Calculated properties

r²SCAN+U+rVV10 run on Rb2VBr6 (space group Immm) finished: nearest neighbours (V–Br) = 2.47 Å, nearest neighbours (Rb–Br) = 3.61 Å
r²SCAN+rVV10 run on Cs3NbBr7 (space group Cm) finished: other spins edge below the valence band top = 1.45 eV, other spins edge above the conduction band bottom = 0.48 eV